Crystal  Symmetry  Functional  Remark  Result
Ge₂MnVZr₂  P-4m2  PET-OMat-S (machine-learned potential)  -  single-crystal elastic constant C44 79.61 GPa; Poisson's ratio (Hill) 0.302
B₂Ga₂InP₅  R3m  PET-OMAD-S+D3(BJ) (machine-learned potential)  -  single-crystal elastic constant C44 49.60 GPa; Poisson's ratio (Hill) 0.271; empirical Vickers hardness estimate 7.937 GPa; speed of sound (longitudinal, polycrystalline) 6.285 km/s; polycrystalline transverse sound velocity 3.523 km/s; Debye temperature derived from elastic moduli 455.0 K
Zr4C2TeSe  P-6m2  MACE-MPA-0 (machine-learned potential)  -  single-crystal elastic constant C44 96.70 GPa; Poisson's ratio (Hill) 0.258; speed of sound (longitudinal, polycrystalline) 6.112 km/s; polycrystalline transverse sound velocity 3.489 km/s; Debye temperature derived from elastic moduli 445.8 K
CuNi₂W  P4/mmm  SevenNet-l3i5 (machine-learned potential)  -  single-crystal elastic constant C44 115.3 GPa; Poisson's ratio (Hill) 0.364; speed of sound (longitudinal, polycrystalline) 5.383 km/s; polycrystalline transverse sound velocity 2.491 km/s; Debye temperature derived from elastic moduli 361.4 K
Ba₂NSbSr  P4/mmm  PET-OMat-S (machine-learned potential)  -  single-crystal elastic constant C44 30.14 GPa; Poisson's ratio (Hill) 0.211; speed of sound (longitudinal, polycrystalline) 3.939 km/s; polycrystalline transverse sound velocity 2.384 km/s; Debye temperature derived from elastic moduli 245.9 K
AlSc₂SiZr  P4/mmm  PET-OMAD-S (machine-learned potential)  -  single-crystal elastic constant C44 22.39 GPa; Poisson's ratio (Hill) 0.237; speed of sound (longitudinal, polycrystalline) 6.149 km/s; polycrystalline transverse sound velocity 3.609 km/s; Debye temperature derived from elastic moduli 416.3 K
Ni₂P₂Ta  P-3m1  PET-OMat-S (machine-learned potential)  -  single-crystal elastic constant C44 52.81 GPa; Poisson's ratio (Hill) 0.352; speed of sound (longitudinal, polycrystalline) 5.493 km/s; polycrystalline transverse sound velocity 2.627 km/s; Debye temperature derived from elastic moduli 368.4 K
AlAu₄Ti₃  I4/mmm  PET-OMat-S (machine-learned potential)  -  single-crystal elastic constant C44 66.50 GPa; Poisson's ratio (Hill) 0.398; speed of sound (longitudinal, polycrystalline) 3.820 km/s; polycrystalline transverse sound velocity 1.570 km/s; Debye temperature derived from elastic moduli 205.3 K
AgS₂Y  P3m1  DFT-PBEsol  -  single-crystal elastic constant C44 9.49 GPa; Poisson's ratio (Hill) 0.378; speed of sound (longitudinal, polycrystalline) 4.499 km/s; polycrystalline transverse sound velocity 1.991 km/s; Debye temperature derived from elastic moduli 237.7 K
Co₂Cu₅  R-3m  MACE-MPA-0 (machine-learned potential)  -  single-crystal elastic constant C44 45.89 GPa; Poisson's ratio (Hill) 0.324; speed of sound (longitudinal, polycrystalline) 4.971 km/s; polycrystalline transverse sound velocity 2.536 km/s; Debye temperature derived from elastic moduli 372.7 K
Pd₇Ti  I4/mmm  PET-OMAD-S (machine-learned potential)  -  single-crystal elastic constant C44 93.07 GPa; Poisson's ratio (Hill) 0.345; speed of sound (longitudinal, polycrystalline) 4.984 km/s; polycrystalline transverse sound velocity 2.424 km/s; Debye temperature derived from elastic moduli 332.5 K
Cd₅S₂Se₄Zn  P31m  Stillinger-Weber (force field)  -  single-crystal elastic constant C44 31.36 GPa; Poisson's ratio (Hill) 0.254; speed of sound (longitudinal, polycrystalline) 4.373 km/s; polycrystalline transverse sound velocity 2.512 km/s; Debye temperature derived from elastic moduli 280.9 K
CoPt5  P4/mmm  EAM (force field)  -  single-crystal elastic constant C44 86.26 GPa; Poisson's ratio (Hill) 0.383; speed of sound (longitudinal, polycrystalline) 4.240 km/s; polycrystalline transverse sound velocity 1.844 km/s; Debye temperature derived from elastic moduli 255.3 K
BaFe₂O₈P₂  R-3  CHGNet 0.3.0 (machine-learned potential)  -  single-crystal elastic constant C44 20.89 GPa; Poisson's ratio (Hill) 0.303; speed of sound (longitudinal, polycrystalline) 4.211 km/s; polycrystalline transverse sound velocity 2.239 km/s; Debye temperature derived from elastic moduli 316.9 K
Cd₄S₄TeZn  R3m  PET-OMAD-S+D3(BJ) (machine-learned potential)  -  single-crystal elastic constant C44 13.61 GPa; Poisson's ratio (Hill) 0.378; speed of sound (longitudinal, polycrystalline) 3.970 km/s; polycrystalline transverse sound velocity 1.756 km/s; Debye temperature derived from elastic moduli 203.2 K
tungstenite (S₂W)  P6₃/mmc  rVV10  -  single-crystal elastic constant C44 14.45 GPa; Poisson's ratio (Hill) 0.233
MnFe2Ni3  P4/nmm  SevenNet-0 (machine-learned potential)  -  single-crystal elastic constant C44 71.32 GPa; Poisson's ratio (Hill) 0.324
Sc2ZrAl6  P6/mmm  PET-MAD-S 1.6 (machine-learned potential)  -  single-crystal elastic constant C44 77.19 GPa; Poisson's ratio (Hill) 0.203; speed of sound (longitudinal, polycrystalline) 7.059 km/s; polycrystalline transverse sound velocity 4.310 km/s; Debye temperature derived from elastic moduli 540.4 K
ordered W₀.₈Mo₀.₂C  P-6m2  PET-OMAD-S (machine-learned potential)  -  single-crystal elastic constant C44 257.6 GPa; Poisson's ratio (Hill) 0.220
Cl₆K₃Y  R-3  DFT-PBEsol  -  single-crystal elastic constant C44 6.84 GPa; Poisson's ratio (Hill) 0.328; speed of sound (longitudinal, polycrystalline) 3.374 km/s; polycrystalline transverse sound velocity 1.708 km/s; Debye temperature derived from elastic moduli 179.6 K
trigonal F₆GeK₂  -  r²SCAN+D3(BJ)  -  single-crystal elastic constant C44 15.95 GPa; Poisson's ratio (Hill) 0.280; speed of sound (longitudinal, polycrystalline) 4.304 km/s; polycrystalline transverse sound velocity 2.378 km/s; Debye temperature derived from elastic moduli 330.0 K
BiC₂Sc₄  R-3m  PET-MAD-S 1.6 (machine-learned potential)  -  single-crystal elastic constant C44 33.78 GPa; Poisson's ratio (Hill) 0.213
SrAu2Ga  P63/mmc  PET-OMAD-S (machine-learned potential)  -  single-crystal elastic constant C44 20.82 GPa; Poisson's ratio (Hill) 0.324; speed of sound (longitudinal, polycrystalline) 2.916 km/s; polycrystalline transverse sound velocity 1.487 km/s; Debye temperature derived from elastic moduli 175.0 K
Ag₂AsNaO₄  I-42m  MACE-MPA-0 (machine-learned potential)  -  single-crystal elastic constant C44 10.13 GPa; Poisson's ratio (Hill) 0.400; speed of sound (longitudinal, polycrystalline) 3.868 km/s; polycrystalline transverse sound velocity 1.580 km/s; Debye temperature derived from elastic moduli 210.7 K
HfP₂Sc  R-3m  PET-MAD-S 1.6 (machine-learned potential)  -  single-crystal elastic constant C44 99.33 GPa; Poisson's ratio (Hill) 0.228; speed of sound (longitudinal, polycrystalline) 5.735 km/s; polycrystalline transverse sound velocity 3.405 km/s; Debye temperature derived from elastic moduli 426.3 K
Mn₅Ni  P-62m  MEAM (force field)  -  single-crystal elastic constant C44 38.34 GPa; Poisson's ratio (Hill) 0.356; speed of sound (longitudinal, polycrystalline) 5.160 km/s; polycrystalline transverse sound velocity 2.441 km/s; Debye temperature derived from elastic moduli 354.8 K
AgCu₃O₈Sc₄  R-3m  MACE-MPA-0 (machine-learned potential)  -  single-crystal elastic constant C44 15.50 GPa; highest zone-center phonon frequency of the computed cell 626.6 cm^-1; excess enthalpy over a mechanical mixture of R-3m ScCuO₂ and R-3m ScAgO₂ 17.03 meV atom⁻¹; Poisson's ratio (Hill) 0.364
KRuS₃  R-3m  DFT-PBEsol  -  single-crystal elastic constant C44 7.77 GPa; Poisson's ratio (Hill) 0.303; speed of sound (longitudinal, polycrystalline) 3.812 km/s; polycrystalline transverse sound velocity 2.027 km/s; Debye temperature derived from elastic moduli 240.1 K
Pt₅TiV₄  P4/mmm  MACE-MPA-0 (machine-learned potential)  -  single-crystal elastic constant C44 134.1 GPa; Poisson's ratio (Hill) 0.288; speed of sound (longitudinal, polycrystalline) 5.257 km/s; polycrystalline transverse sound velocity 2.867 km/s; Debye temperature derived from elastic moduli 390.4 K
Sr5MgIn4  P4/mmm  PET-OMat-S (machine-learned potential)  doubtful: it relaxed to a cell whose proportions differ from the given one's by over 8%  single-crystal elastic constant C44 26.75 GPa; Poisson's ratio (Hill) 0.218
AgCa₃Pd₂  P4/mmm  PET-OMat-S (machine-learned potential)  -  single-crystal elastic constant C44 22.28 GPa; Poisson's ratio (Hill) 0.314; speed of sound (longitudinal, polycrystalline) 3.722 km/s; polycrystalline transverse sound velocity 1.939 km/s; Debye temperature derived from elastic moduli 225.8 K
Bi₂Pd₄Sr  I4/mcm  PET-OMat-S (machine-learned potential)  -  single-crystal elastic constant C44 13.99 GPa; Poisson's ratio (Hill) 0.421